First-principles data

crystal & system & functional & Sn-O distance (bond to the leaving group) [Å] & magnitude of the imaginary frequency [cm-1] \\
\hline
Sn-O cleavage TS with OH⁻ in water, SnF₃-OSn(OH)₃ cluster model of SnO₂ & 3 further explicit waters, etchant at 1 mol/L, hydrolysis; at this point: Sn-O breaks & B3LYP-D4/C-PCM & 3.352 & 51 \\